Calculated properties

formula & symmetry & theory & remark & result \\
\hline
defect chalcopyrite HgGa$_2$Se$_4$ & - & r2SCAN+rVV10 shifted to the HSE06 gap & - & long-wavelength index of refraction 2.72; ε$_∞$ 7.42; 589 nm refractive index 3.09; birefringence in the long-wavelength limit 0.045; Δn at 589 nm 0.035; threshold energy for direct absorption of 1 per micrometer 1.94 eV \\
RbLa3F10 & Fm-3m & r2SCAN & - & mean atomic volume 16.8 A^3/atom \\
ZrNbB$_2$ & Amm2 & r2SCAN & - & mean atomic volume 12.4 A^3/atom \\
La$_3$Ag$_9$Al$_2$ & Immm & r2SCAN & - & d$_{NN}$(Ag–Al) 2.67 angstrom; Ag–Ag nearest-neighbor distance 2.72 angstrom; d$_{NN}$(La–Ag) 3.22 angstrom \\
Cs2GdHoSe4 & P-3m1 & r2SCAN+rVV10 & - & electron effective mass in the ab plane 0.53 mₑ; electron effective mass along c 0.59 mₑ \\
KNbO(SeO$_3$)$_2$ & Cmc2$_1$ & r2SCAN+rVV10 & - & EFG V$_{zz}$ (K) 4.01 ×10²¹ V/m²; EFG asymmetry parameter η at the K site 0.11; unsigned quadrupole coupling constant (QCC) of K 5.85 MHz; highest-frequency K NQR line 2.93 MHz; EFG V$_{zz}$ (Nb) -7.28 ×10²¹ V/m²; EFG asymmetry parameter η at the Nb site 0.14 \\
Sc$_6$PdZn$_5$ & Cmmm & r2SCAN & - & heat of formation -0.49 eV/atom \\
SrFeAl$_4$ & Pmma & r2SCAN & metallic, and in good metals electrons carry most of the heat & B/G 1.25; speed of sound (longitudinal) 5.75 km/s; transverse sound velocity 3.58 km/s; Debye-averaged speed of sound 3.94 km/s; Debye characteristic temperature 437 K; minimum phonon thermal conductivity 1.0 W/(m·K) \\
Na$_3$PaGe$_2$S$_6$ & C2/m & r2SCAN & - & energy above hull (E$_{hull}$) 47 meV per atom; cohesion energy 4.11 eV/atom; calculated density 4.01 g/cc; spin-orbit-corrected formation energy per atom -1.194 eV/atom \\
Ra$_2$PaF$_{11}$ & Ibam & r2SCAN & - & average Bader volume per Ra atom 30.1 Å^3; average Bader volume per Pa atom 14.3 Å^3; average Bader volume per F atom 15.5 Å^3 \\
ilmenite NaBiO$_3$ & R-3 & r2SCAN & - & CBM effective mass 0.41 mₑ \\
Fr2In2As2O & C2/m & r2SCAN+rVV10 & - & m$_e$* along b 0.14 mₑ; m$_e$* at 10° from the (100) plane normal 0.16 mₑ; m$_e$* at 10° from c 0.19 mₑ \\